Compound; Symmetry; Theory; Remark; E_f [eV/atom]
B2NP; Pmma, orthorhombic; HSE06+D3(BJ); doubtful: it includes the strain energy of another functional's geometry; -0.27
CuHgAlSe3; Cm, monoclinic; MS2; -; -0.47
NaBiS2; R-3m, rhombohedral; PET-OMat-S (machine-learned potential); -; -0.75
Nb3Ru4Ge4; Immm, orthorhombic; N12; doubtful: it includes the strain energy of another functional's geometry; -0.42
InLaS2; R-3m, rhombohedral; MACE-MPA-0 (machine-learned potential); -; -0.67
Mg5CuIn; P4/mmm, tetragonal; GAM; -; 0.14
Cu12InSn2; I4/m, tetragonal; PET-OMAD-S (machine-learned potential); -; 0.01
AgCd2AlS4; Aem2, orthorhombic; r2SCAN+D3(BJ); doubtful: it includes the strain energy of another functional's geometry; -0.84
Ti3S4Te2; P-3m1; TPSS; doubtful: it includes the strain energy of another functional's geometry; -1.14
CdN3; P21/c, monoclinic; PET-OMat-S+D3(BJ) (machine-learned potential); -; 0.30
La2Zn5Sn3; P-4m2, tetragonal; GGA-PBEsol; -; -0.32
BaCu2TiS4; I222, orthorhombic; SCAN; doubtful: it includes the strain energy of another functional's geometry; -1.29
HfTiSnS6; P3m1; DFT-LDA; doubtful: it includes the strain energy of another functional's geometry; -1.20
Ti2Co; I4/mcm, tetragonal; r²SCAN; -; -0.20
MoCu3Te4; P-43m; LAK; doubtful: it includes the strain energy of another functional's geometry; -0.14
Ag2AlTlS4; I-4, tetragonal; GGA-PBEsol; -; -0.45
C8H6N2O2Te4; P-1, triclinic; r2SCAN+D3(BJ); -; 0.00
ordered PbZr0.5Hf0.5O3; P4mm, tetragonal; GGA-PBEsol; -; -2.61
WRu2Zn; P4/mmm; r2SCAN-L; -; -0.10
C5H5Br3GaN; P21/c, monoclinic; r2SCAN+D3(BJ); -; -0.40
RePd5Si; P4/mmm, tetragonal; r²SCAN; -; -0.14
TiTcPdAl; F-43m, cubic; HSE; doubtful: it includes the strain energy of another functional's geometry; -0.85
SnGe5S6; P2/m, monoclinic; r²SCAN; -; -0.18
BaTeF6; C2, monoclinic; GGA-PBEsol; -; -2.82
Zr3PtNiAgAl3; P-6; HSE; -; -0.73
PdAuAg2Sn6; P2, monoclinic; SCAN+rVV10; doubtful: it includes the strain energy of another functional's geometry; -0.05
LaRu12B6; R-3m, rhombohedral; GGA-PBEsol; -; -0.25
Zr5Bi; Cmmm, orthorhombic; HSE; doubtful: it includes the strain energy of another functional's geometry; -0.17
Cu2HfTe3; Imm2, orthorhombic; GGA-PBEsol; -; -0.18
ordered LiAl0.5Ga0.5S0.5Se1.5; P1, triclinic; TM; doubtful: it includes the strain energy of another functional's geometry; -1.05
SnReS4; Pmma, orthorhombic; GGA-PBEsol; doubtful: the cells may differ in a second way, such as a distortion that only some of them made, so their differences needn't come from the stated change; -0.25
ZrSn3S8; P3m1, trigonal; rev-vdW-DF2; -; -0.81